Calculations on layered perovskite Sr2TiO4 with hybrid DFT (HSE06) yield a calculated direct band gap of 3.76 eV, a density ρ of 5.05 g/cm3 and an energy relative to the most stable decomposition products of -11 meV per atom. Experiment gives it a density of 4.7 g/cm³. Calculations on Li2La5Y3Si6O24(O2) (P3) with hybrid DFT (HSE06) yield a calculated direct band gap of 5.12 eV and a calculated E_gap with SO coupling of 5.03 eV. With hybrid DFT (HSE06), we obtain for Cd3(SH)S2Cl (C2/c) a calculated direct band gap of 2.77 eV and a calculated E_gap with SO coupling of 2.76 eV. Calculations on Tl2GeO3 (P63/m) with hybrid DFT (HSE06) yield a calculated direct band gap of 3.40 eV. With hybrid DFT (HSE06), we obtain for SnGe2Si2 (I-4) a calculated direct band gap of 1.77 eV and a calculated E_gap with SO coupling of 0.96 eV. Calculations on GeAsS3Cl (P-3) with HSE06+D3 yield a calculated direct band gap of 3.42 eV, a calculated E_gap with SO coupling of 3.36 eV, a density ρ of 3.15 g/cm3 and an energy relative to the most stable decomposition products of 24 meV per atom. Calculations on BeB4ON4 (R3m) with HSEsol yield a calculated direct band gap of 9.01 eV, a density ρ of 3.47 g/cm3 and an energy relative to the most stable decomposition products of 53 meV per atom. With hybrid DFT (HSE06), we obtain for pyrochlore La2Sn2O7 a calculated direct band gap of 4.40 eV and a calculated E_gap with SO coupling of 4.38 eV. Measurements on it find a band gap of 4.5 eV (pyrochlore).